DFT results

one-shot HSE06 on r²SCAN+rVV10 orbitals and geometries predicts that an unsupported 8-cation-layer HfO2 (010) slab cleaved from the monoclinic P21/c phase (bare) (remark: not checked against measurements) has an E_surf (mean of both faces) of 1.5 J/m² and a relative energy with the bulk monoclinic (P21/c) phase set to zero of 299.3 meV per cation.